We ran rev-vdW-DF2 on CH$_3$(ads) → CH$_2$(ads) + H(ads) on Si-terminated C54-phase TiSi$_2$(111) (remark: this method missed its lab check) and found that its transition-state energy relative to the adsorbed reactant is 0.87 eV.
When CH$_3$CH$_2$CH$_3$(ads) → CH$_3$CH$_2$CH$_2$(ads) + H(ads) on Si-terminated RhSi(011) (MnP type, axes b < a < c) is calculated with optB88-vdW//rev-vdW-DF2 (remark: the same calculation in rev-vdW-DF2 missed its lab check), the transition-state energy relative to the adsorbed reactant is 1.26 eV and the E$_{TS}$ relative to the gas-phase reactant is 0.82 eV.
When the reaction CCHCO* → CHC* + CO* on Ru(10-15) is calculated with rev-vdW-DF2 (remark: this method missed its lab check), the transition-state energy relative to the adsorbed reactant is 0.21 eV.
When the reaction Ir(C2H4)* → Ir* + C2H4* on Ir(111) precovered with 3.9 CO per nm² (1.03 nm² cell) is calculated with rev-vdW-DF2 (remark: this method missed its lab check on clean surfaces' barriers; DFT didn't follow the whole path), the transition-state energy relative to the adsorbed reactant is 1.38 eV and the activation energy of the reverse reaction from the separately adsorbed products is 0.30 eV.